Calculated properties

Compound; Case; Functional; Remark; Result
clean Mo(110) surface; "C atom (bonded to 2 H, N and C; one of 2 alike) of intact adsorbed SiMe3(NEt2), at a coverage of 0.89/nm²"; r2SCAN+rVV10; -; "shortest C–H bond length 1.10 Å; largest bond length d(C–H) 1.11 Å; carbon–nitrogen bond length 1.49 Å; C-C bond distance 1.51 Å; height above the topmost non-hydrogen atom of the adsorbate-free surface 3.0 Å"
Si(OEt)4 adsorbed on Si(100)-(2×1), with one NH2 and one H on each dimer, and every NH2 on the same side of the row; non-dissociative adsorption, θ = 0.85 nm⁻²; ωB97M-V//r2SCAN+rVV10; not checked against measurements; ΔE_ads (negative means binding) -0.83 eV
amorphous In-Ga-Zn oxide (In:Ga:Zn = 2:1:2); "Zn atom (bonded to 5 O; to 4 O without the defect; 2.62 Å from the defect) at interstitial H (charge -1; as a hydroxyl; nearest metals Ga at 2.4 Å, Zn at 2.4 Å, Zn at 2.6 Å, Zn at 2.7 Å and Zn at 2.9 Å)"; HSE06 on r2SCAN geometries; "such values missed their lab check; a learned potential made the glass; metals trap two of the electrons, and in HSE06 such forms are almost never as stable as charge +1; includes a lasting rearrangement of the glass"; ⁶⁷Zn C_Q 22.3 MHz
Rh Σ5 (001) twist GB (fcc) with Ag; area per solute atom of 0.72 nm²; DFT-PBEsol; the same calculation in r2SCAN missed its lab check; E_seg at the most favorable segregation site, relative to a substitutional site in bulk Rh (negative if bound) -0.69 eV
ZrCl4 on clean NiAl(110); non-dissociative adsorption, θ = 1.08 nm⁻²; rev-vdW-DF2; the same calculation in r2SCAN+rVV10 missed its lab check; ΔE_ads (negative means binding) -1.58 eV
CCN adsorbed on Ni/Si-terminated NiSi(111); -; rev-vdW-DF2; -; "closest C(ads)–Si(surf) contact 1.85 Å; closest C(ads)–Ni(surf) contact 2.12 Å; closest N(ads)–Si(surf) contact 1.75 Å; closest N(ads)–Ni(surf) contact 1.99 Å; C–C bond length in the adsorbate 1.42 Å; d(C–N) in the adsorbate 1.36 Å"
a-In–Ga–Zn–O with cation ratio In:Ga:Zn = 10:1:1; "O atom (of a hydroxyl; neighbours In at 2.11 Å (which has 6 O), In at 2.13 Å (6 O); H at 0.973 Å; 0.97 Å from the defect) at interstitial H (charge +1; as a hydroxyl; nearest metals In at 2.6 Å, In at 2.6 Å, Ga at 2.7 Å, In at 3.1 Å and Zn at 3.2 Å), 1 eV line broadening, absolute energy scale set by the measured peak of ZnO"; r2SCAN with a full core hole; "such values missed their lab check; a learned potential made the glass"; "onset energy of the oxygen K-edge NEXAFS spectrum at the 0.25 Mb level 533.61 eV; O K-edge absorption centroid position in the 528–548 eV window 539.11 eV; position of the 1st of 2 absorption peaks at the O K edge 535.9 eV; energy of the 2nd of 2 peaks in the O K-edge XANES 543.8 eV"
amorphous Al2O3 on amorphous InGa3Zn2O8; model's 2 O atoms bonded to two In and one Al in the amorphous InGa3Zn2O8 in a stack; PBEsol on HSE06 geometries; "atoms' shifts narrowly missed their lab check; one small model of the interface"; "average initial-state O 1s core-level shift relative to the mean binding energy inside the amorphous InGa3Zn2O8 -0.79 eV; minimum O 1s binding-energy shift in the initial-state approximation, referenced to the mean line inside the amorphous InGa3Zn2O8 layer -0.91 eV; highest O 1s core-level BE shift excluding final-state effects, referenced to the mean line inside the amorphous InGa3Zn2O8 -0.67 eV"
TiN(111) ending in a complete oxygen layer at the would-be nitrogen sites, with every third O atom bonded to H; "reaction O-[C5H13O2Si]* + MoCl5 → O-MoCl4* + [C5H13O2Si]Cl at a full inhibitor layer of trimethoxy(propyl)silane (bound by Si(nPr)(OMe)3 + H* → SiC5H13O2* + CH4O; 1.8 per nm²), in-plane cell area 1.62 nm², pressure of the gas 10 Pa"; transition-state theory on r2SCAN+rVV10; "not checked against measurements; each molecule is taken to wait as the bound ion; the adsorbed precursor is ionized, so this holds only at about one per cell; with estimated vibrations"; "log10 of the net rate per site in s⁻¹ at 250 °C, for this reaction in the absence of competing ones -9.4; log10 of the net rate per site in s⁻¹ at 400 °C, for this reaction in the absence of competing ones -4.3; log10 of the net rate per site in s⁻¹ at 550 °C, for this reaction in the absence of competing ones -2.1"
non-crystalline AlN; reaction Al-N + H2 → Al-H + H-N of one molecule with one Al-N bond, breaking one 1.79 Å bond picked to give a low-energy product, where the target Al has 4 bonds to N and the outgoing N has 3 to Al, the breaking one meeting the others at 107° and 136°; rev-vdW-DF2 on r2SCAN+rVV10 geometries; "the same calculation in r2SCAN+rVV10 missed its lab check on reaction energies; a learned potential made the glass; other bonds change too; the search is unsure in glasses with a metal; the attacked bond doesn't fully break"; ΔrE relative to the infinitely separated molecule and glass, negative if exoergic -0.77 eV
process e⁻ + Si(SiH3)3 → Si(SiH3)2 + SiH3⁻ (dissociative attachment, gas phase); -; r2SCAN-D4//ωB97X-D3(BJ); not checked against measurements; minimum energy thermochemically required for the reaction at 0 K 1.55 eV
gas-phase DEA reaction SiFClBr + e⁻ → SiClBr + F⁻; -; r2SCAN-D4//ωB97X-D3(BJ); not checked against measurements; minimum energy thermochemically required for the reaction at 0 K 1.60 eV